Q: What does Boltzmann equation in r2SCAN+U give for double perovskite La2MgMnO6 (temperature: 300, grain: 50) (remark: without scattering by spins)?
A: The average lattice thermal conductivity at 300 K from the Boltzmann transport equation with r2SCAN+U is 3.81 W/m-K, the minimum over directions of the lattice thermal conductivity κl at 300 K from Boltzmann transport using r2SCAN with a Hubbard U correction is 2.92 W/m-K, the ratio of maximum to minimum directional lattice thermal conductivity at 300 K from the Boltzmann transport equation with r2SCAN+U is 1.49 and the average lattice thermal conductivity at 300 K for a grain size of 50 nm (r2SCAN+U) is 2.6 W/m-K.

Task: estimate the Boltzmann equation in r2SCAN+U result for Cu2NiSiO5 [#15] (temperature: 300) (remark: without scattering by spins).
Answer: average lattice thermal conductivity at 300 K from the Boltzmann transport equation with r2SCAN+U 2.59 W/m-K, minimum over directions of the lattice thermal conductivity κl at 300 K from Boltzmann transport using r2SCAN with a Hubbard U correction 1.89 W/m-K and ratio of maximum to minimum directional lattice thermal conductivity at 300 K from the Boltzmann transport equation with r2SCAN+U 1.93

Q: What does Boltzmann equation in r2SCAN+U give for Ti2VO4 [#15] (temperature: 300) (remark: without scattering by spins)?
A: The average lattice thermal conductivity at 300 K from the Boltzmann transport equation with r2SCAN+U is 11.15 W/m-K, the minimum over directions of the lattice thermal conductivity κl at 300 K from Boltzmann transport using r2SCAN with a Hubbard U correction is 10.21 W/m-K and the ratio of maximum to minimum directional lattice thermal conductivity at 300 K from the Boltzmann transport equation with r2SCAN+U is 1.15.

Q: What does Boltzmann equation in r2SCAN+U give for SrV3O8 [#15] (temperature: 300) (remark: without scattering by spins)?
A: The average lattice thermal conductivity at 300 K from the Boltzmann transport equation with r2SCAN+U is 2.35 W/m-K, the r2SCAN+U phonon thermal conductivity at 300 K in the direction of poorest heat conduction is 1.89 W/m-K and the lattice thermal conductivity anisotropy κ_max/κ_min at 300 K (r2SCAN+U) is 1.64.

Q: What does Boltzmann equation in r2SCAN+U give for Na2Mn3O7 [#2] (remark: without scattering by spins)?
A: The average lattice thermal conductivity at 300 K from the Boltzmann transport equation with r2SCAN+U is 7.88 W/m-K and the average lattice thermal conductivity at 300 K for a grain size of 50 nm (r2SCAN+U) is 4.0 W/m-K.

Q: What does Boltzmann equation in r2SCAN+U give for Ba6Y2Fe4O15 [P2/c] (remark: without scattering by spins)?
A: The average lattice thermal conductivity at 300 K from the Boltzmann transport equation with r2SCAN+U is 1.43 W/m-K.

Task: estimate the Boltzmann equation in r2SCAN+U result for MnVSbO6 [P21/c] (temperature: 300) (remark: without scattering by spins).
Answer: average lattice thermal conductivity at 300 K from the Boltzmann transport equation with r2SCAN+U 5.69 W/m-K, r2SCAN+U phonon thermal conductivity at 300 K in the direction of poorest heat conduction 3.52 W/m-K and lattice thermal conductivity anisotropy κ_max/κ_min at 300 K (r2SCAN+U) 2

Task: estimate the Boltzmann equation in r2SCAN+U result for Gd3CuO6 [P-1] (temperature: 300) (remark: without scattering by spins).
Answer: average lattice thermal conductivity at 300 K from the Boltzmann transport equation with r2SCAN+U 3.67 W/m-K, r2SCAN+U phonon thermal conductivity at 300 K in the direction of poorest heat conduction 2.99 W/m-K and lattice thermal conductivity anisotropy κ_max/κ_min at 300 K (r2SCAN+U) 1.34

Q: What does Boltzmann equation in r2SCAN+U give for CoPtAsO6 [P312] (temperature: 300)?
A: The average lattice thermal conductivity at 300 K from the Boltzmann transport equation with r2SCAN+U is 26.07 W/m-K, the r2SCAN+U phonon thermal conductivity at 300 K in the direction of poorest heat conduction is 26.07 W/m-K, the lattice thermal conductivity anisotropy κ_max/κ_min at 300 K (r2SCAN+U) is 1, the r2SCAN+U average phonon linewidth-to-frequency ratio at 300 K is 0.9 % and the proportion of κ_lat due to intermode phonon tunnelling at 300 K (Boltzmann transport, r²SCAN+U) is 0.84 %.

Q: What does Boltzmann equation in r2SCAN+U give for Ca2Mn3O8 [C2/m] (temperature: 300) (remark: without scattering by spins)?
A: The average lattice thermal conductivity at 300 K from the Boltzmann transport equation with r2SCAN+U is 17.45 W/m-K, the r2SCAN+U phonon thermal conductivity at 300 K in the direction of poorest heat conduction is 12.49 W/m-K and the lattice thermal conductivity anisotropy κ_max/κ_min at 300 K (r2SCAN+U) is 1.7.

Q: What does Boltzmann equation in r2SCAN+U give for Li4Ni3Ti3Sb2O16 [#5] (temperature: 300, grain: 50) (remark: without scattering by spins)?
A: The average lattice thermal conductivity at 300 K from the Boltzmann transport equation with r2SCAN+U is 6.90 W/m-K, the minimum over directions of the lattice thermal conductivity κl at 300 K from Boltzmann transport using r2SCAN with a Hubbard U correction is 5.10 W/m-K, the ratio of maximum to minimum directional lattice thermal conductivity at 300 K from the Boltzmann transport equation with r2SCAN+U is 1.67 and the average lattice thermal conductivity at 300 K for a grain size of 50 nm (r2SCAN+U) is 3.7 W/m-K.

Task: estimate the Boltzmann equation in r2SCAN+U result for Cu11Mn13O32 [R3] (temperature: 300, grain: 50) (remark: without scattering by spins).
Answer: average lattice thermal conductivity at 300 K from the Boltzmann transport equation with r2SCAN+U 2.62 W/m-K, minimum over directions of the lattice thermal conductivity κl at 300 K from Boltzmann transport using r2SCAN with a Hubbard U correction 2.61 W/m-K, ratio of maximum to minimum directional lattice thermal conductivity at 300 K from the Boltzmann transport equation with r2SCAN+U 1.02 and average lattice thermal conductivity at 300 K for a grain size of 50 nm (r2SCAN+U) 1.7 W/m-K